First-principles data

When the reaction O-H* + O-SiH(NMe2)2* → (O)2SiH(NMe2)* + HNMe2 (later ligand exchange; following O-H* + SiH(NMe2)3 → O-SiH(NMe2)2* + HNMe2; the grafted Si is bonded to one O of the surface) on (-111) surface of monoclinic HfO2, hydroxylated with 2.3 terminal and 2.3 bridging OH per nm² (1.31 nm² supercell) is calculated with HSE06-D3(BJ)//r²SCAN+rVV10 (remark: not checked against measurements; includes a rearrangement after desorption; other bonds change too; the by-product is still bonded), the energy of desorption of the volatile reaction product is -0.18 eV.

We ran RPBE//r²SCAN+rVV10 on the etch step (*Si)SiCl3 → *SiCl + SiCl2(g) (SiCl2 leaving; once the site has reacted with 2 HCl) on Si(110) with a single hydrogen atom chemisorbed on each first-layer silicon atom (1.25 nm² surface cell) (remark: r2SCAN+rVV10 missed its lab check on desorption; may include the relief of strain in an etched pit; other bonds change too) and found that its E_des of the gaseous product is -0.22 eV.

We ran RPBE//r²SCAN+rVV10 on the reaction F* + SiF3* → SiF4 (ligand's removal by a reducing agent's fragment; following SiF4 → SiF3* + F*; the grafted Si is bonded to two Cu of the surface) on bare Cu(111) surface (0.88 nm² surface cell) (remark: not checked against measurements; includes a rearrangement after desorption) and found that its desorption energy of the volatile product is -1.66 eV.

When the reaction O-H* + Ga(NMe2)3 → O-Ga(NMe2)2* + HNMe2 (first ligand exchange) on hydroxylated bixbyite In2O3(111), with 3.4 bridging OH per nm² (1.78 nm² cell) is calculated with RPBE//r²SCAN+rVV10 (remark: not checked against measurements; includes a rearrangement after desorption; the path is probably at a poor site), the desorption energy of the volatile product is -0.25 eV.